## ordered Mg<sub>0.4</sub>Hg<sub>0.2</sub>Zn<sub>0.4</sub>Te(100) slab (space group Imm2, orthorhombic), 8.9 Å thick film
hybrid DFT (HSE06) results
computed smallest valence-to-conduction band gap at the same k-point: 2.511 eV

## Zr<sub>6</sub>O<sub>11</sub> (space group Pmm2, orthorhombic), Nb substituting for Zr (site 3 of 6), dopant: Nb, 8.33%
r2SCAN+rVV10 results
total magnetic moment per cell: 1 μB
maximum site-projected spin moment: 0.539 μB

## RhPtPd<sub>2</sub>Ga<sub>2</sub>(110) slab (space group Pmc2<sub>1</sub>, orthorhombic), 10.8 Å thick film
DFT (r2SCAN) results
electronic density of states near the Fermi level (within about 0.2 eV): 0.509 states/eV per atom

## BaAu<sub>3</sub>Si (space group P2<sub>1</sub>/m, monoclinic)
DFT (PBEsol) results
lattice parameter a: 4.600 angstrom
lattice constant b: 9.141 angstrom
c-axis lattice parameter: 5.221 angstrom